r2SCAN+U+rVV10 run on Ti₃SBr₇ (P3m1) finished: electric field gradient (EFG) Vzz at titanium nuclei = 8.66 ×10²¹ V/m², electric field gradient asymmetry η at the titanium nucleus = 0.18, unsigned quadrupole coupling constant (QCC) of Ti = 51.7 MHz, Ti NQR frequency ν_NQR (highest line) = 11.0 MHz, electric field gradient (EFG) Vzz at sulfur nuclei = 1.06 ×10²¹ V/m², electric field gradient asymmetry η at the sulfur nucleus = 0.00